Calculated properties

compound & space group & system & theory & remark & result \\
\hline
substitutional N at the O site in a-InGaZnO with In:Ga:Zn = 5:1:3 & - & at an O site originally bonded to Ga at 1.92 Å, Zn at 2.14 Å, In at 2.26 Å, In at 2.28 Å, Fermi level at the conduction band minimum, against ½N2 and ½O2 & DD-PBE0 & a learned potential made the glass; not checked against measurements, and a related check on crystals missed; a single hole may be bound too weakly; one site in one model & formation energy (charge 0) 4.89 eV \\
elementary step SiF₂I* + * → SiF₂* + I* on tetragonal MoSi₂(112) with Si termination & - & - & harmonic transition-state theory on optB88-vdW//rev-vdW-DF2 & the same calculation in rev-vdW-DF2 missed its lab check on barriers; further bonds break past the saddle & log10 of the forward rate constant in s⁻¹ (200 °C) 5.2; log10 of the forward rate constant in s⁻¹ (300 °C) 6.5; log10 of the forward rate constant in s⁻¹ (400 °C) 7.3; log10 of the backward rate constant in s⁻¹ (300 °C, per site at unit coverages) 4.4 \\
otherwise clean Si(001)-2×1 with one Sn atom in the nearest top site of the same kind that isn't bonded to the site & - & reaction H* + H* → H2(g) (recombinative desorption) at the two atoms of one dimer (Si-H and Si-H), 2.36 nm² cell & r2SCAN+rVV10 & not checked against measurements & reaction energy (to the separated products) 2.03 eV; reaction energy (to the adsorbed products, before desorption) 1.97 eV; desorption energy of the gaseous product 0.06 eV \\
AlN (aluminium nitride) & P6₃mc & ordered substitutional alloy with B occupying 1/6 of the Al sites, wurtzite structure, neutral Al5BN6 cell of symmetry P31m, in tension along [0001], other stresses relaxed & r2SCAN & on a k-mesh that may miss the band edges & calculated band gap (from the highest filled to the lowest empty level, so zero if the guest adds carriers, at 0% tensile strain) 5.27 eV; calculated band gap (from the highest filled to the lowest empty level, so zero if the guest adds carriers, at 1% tensile strain) 5.27 eV; calculated band gap (from the highest filled to the lowest empty level, so zero if the guest adds carriers, at 2.5% tensile strain) 5.20 eV; calculated band gap (from the highest filled to the lowest empty level, so zero if the guest adds carriers, at 5% tensile strain) 4.90 eV; calculated band gap (from the highest filled to the lowest empty level, so zero if the guest adds carriers, at 6.2% tensile strain) 4.75 eV; calculated band gap (from the highest filled to the lowest empty level, so zero if the guest adds carriers, at 7.5% tensile strain) 4.59 eV \\
Mo & Im-3m & Rh on Mo's site at the top of the slip by 1/2[1-11] on (110) & PBEsol on r2SCAN geometries & not checked against measurements & segregation energy (on the site nearest the fault plane, negative if bound) -0.783 eV \\
PbHgNa₂ & Cmcm & r2SCAN structure, axes c < b < a & HSE06 + Boltzmann transport with a constant mean free path & the same calculation in r2SCAN missed its lab check; so anisotropic that a polycrystal's value can lie far from the mean & apparent carrier density from the size of the mean Hall coefficient at 295 K 0.101 ×10²² cm⁻³; Hall mobility at 295 K per nm of mean free path 10.3 cm²/(V s) \\
hydroxylated monoclinic HfO2(-111), with 2.3 terminal OH and 2.3 bridging OH per nm² & - & Mo atom (bonded to 6 F, and to 2 O of the surface) of intact adsorbed MoF6, coverage 0.76 per nm² & r2SCAN on r2SCAN+rVV10 geometries & partly dissociated, with a bond stretched by over 18%; less sure, as electrons probably drifted into a level that the hole pulls down & Bader charge of Mo (with the core hole, counting its charge) 2.71 e; adsorbate's gain of Bader electrons with the core hole (which overstates the charge transfer) 0.77 \\
Si(CH3)3Cl/Cu₂O(111) (clean surface) & - & coverage 0.81 per nm², reacted: split into SiC3H9 (on Cu and O) and Cl (on Cu), 1 Si-Cl bond opened & HSE06-D3//r2SCAN+rVV10 & not checked against measurements; other products may be lower & reactive adsorption energy from the gas (negative if exothermic) -2.40 eV \\
isolated Ir adatom on Ru(0001) under 1.5% biaxial tensile strain & - & - & r2SCAN+rVV10 & this method missed its lab check on metal adatoms & adsorption energy from the free atom (negative if bound) -6.327 eV \\
substitution of NH₃ for H₂O in aqueous [Ru(NH₃)₄(H₂O)₂]²⁺ to form [Ru(NH₃)₅(H₂O)]²⁺ & - & - & ωB97M-V/SMD//B3LYP-D4 with 12 explicit outer waters plus a DLPNO-CCSD(T) correction found without them & the same calculation in ωB97M-V/SMD missed its lab check; the method's mean absolute error on like measurements is 2.3 log units & log10 of the binding constant at 25 °C 6.2 \\
native copper oxide, modeled as Cu₂O(100) with 5.6 bridging OH groups per nm², versus SiOCH, modeled as methylated amorphous SiO₂ with 2.8 Si-CH₃ and 1.4 OH groups per nm² & - & initial uptake of bis(ethylcyclopentadienyl)ruthenium after the inhibitor acetylacetone (enol) (100 Pa; a full layer wherever it stays), precursor at 10 Pa & transition-state theory on HSE06-D3(BJ)//r2SCAN+rVV10 (no better than guessing on published processes) & r2SCAN+rVV10 missed its lab check on sticking probabilities; first steps on ideal surfaces, not a film's selectivity; one patch of a glass that a learned potential made; the limits are for a further step that takes 1 s or no time; the slab may have a lower form; this approach missed its lab check on selectivity; uptake on SiOCH may be too high; uptake on oxidised Cu may be too low & lower limit of log10 of the uptake rate on oxidised Cu over that on SiOCH (150 °C) -19.5; upper limit of log10 of the uptake rate on oxidised Cu over that on SiOCH (150 °C) -7.4 \\
GaN (gallium(III) nitride) & - & B dopant on a Ga site paired with a F dopant on a N site, charge 0, C3v symmetry, local vibrational mode: the 2nd highest of 5, 2-fold degenerate & RPBE at r2SCAN's lattice & may lie within the host's longitudinal optical band & harmonic wavenumber 801 cm-1 \\
Al₂O₃(0001) (α phase, clean surface) & - & surface O atom (bonded to 3 Al, and to Al of the adsorbate; 0.2 Å below the adsorbate-free surface's top heavy atom; one of 3 alike) beside intact adsorbed AlMe2(OiPr), coverage 0.73 per nm² & r2SCAN ΔSCF on r2SCAN+rVV10 geometries & its lab check passed, but had no case like this; at best metastable, as a reacted form is lower & core-level O 1s binding energy (from the vacuum level of the adsorbate-free surface, calibrated to one measured line) 536.21 eV; core-level O 1s binding-energy shift (relative to the substrate's own line) 0.87 eV; initial-state part of the O 1s shift (relative to the substrate's own line) 0.59 eV; final-state (screening) part of the O 1s shift (relative to the substrate's own line) 0.28 eV \\
a free-standing (010) film of 6 cation layers cut from monoclinic (P21/c) ZrO2 & - & with 2 × (O replaced by NH) on each face per 27 Å² cell & r2SCAN+rVV10 & not checked against measurements & effective coordination number in cation layer 1 (counted from the surface, mean of both faces) 5.5; effective coordination number in cation layer 2 (counted from the surface, mean of both faces) 6.7; effective coordination number in cation layer 3 (counted from the surface, mean of both faces) 6.7 \\
gas-phase dissociative ionization e⁻ + SiMe3(dmae) → SiMe3⁺ + dmae + 2 e⁻ & - & dmae: 2-dimethylaminoethoxo & r2SCAN-D4//ωB97X-D3(BJ) & not checked against measurements & thermochemical threshold energy at 0 K 10.79 eV \\
otherwise hydrogen-terminated Ge(110) surface & - & band of the Ge-H stretch of GeH bonded to three Ge (2 modes per cell) at the reacting site before the step GeH3* → GeH* + H2(g) (at two bonded surface atoms (Ge-GeH3 and Ge-H)), 1.4 nm² cell & PBEsol & - & mean length of the stretching bonds 1.553 Å \\